Computed values

formula; case; functional; average QTAIM atomic charge of Zn [e]; average QTAIM atomic charge of Be [e]; average QTAIM atomic charge of O [e]
layered hexagonal (held flat) ZnO with Be on 25% of the cation sites; clamped to the wurtzite phase's (0001) plane at -1% biaxial strain, one quasi-random Zn36Be12O48 cell; r2SCAN+rVV10; 1.30; 1.75; -1.41